Computed values

Within transition-state theory on optB88-vdW//r2SCAN+rVV10, the reaction O-H* + HfCl4 → O-HfCl3* + HCl at a full inhibitor layer of butylphosphonic acid (bound by BuPO3H2 + OH* → PC4H10O3* + H2O; 3.4 per nm²), less one molecule per cell, on amorphous SiO2 with 4.1 OH/nm² (10 Pa gas pressure, 1.45 nm² cell) (remark: not checked against measurements; one patch of a glass that a learned potential made; the slab has a lower form; with estimated vibrations) is found to have a log10 of the forward rate constant from the adsorbed state (s⁻¹) at 250 °C of 0.5.
The reaction O-[C3H9Si]* + HfCl4 → O-HfCl3* + [C3H9Si]Cl at a full inhibitor layer of (dimethylamino)trimethylsilane (bound by SiMe3(NMe2) + H* → SiC3H9* + C2H7N; 2.0 per nm²), less one molecule per cell, on β-Si3N4(0001) with 6.0 OH/nm² and 6.0 NH/nm² (10 Pa gas pressure, 1.50 nm² cell) was studied in transition-state theory on optB88-vdW//r2SCAN+rVV10 (remark: not checked against measurements; the slab has a lower form; with estimated vibrations), where its log10 of the forward rate constant from the adsorbed state (s⁻¹) at 250 °C equals -20.5.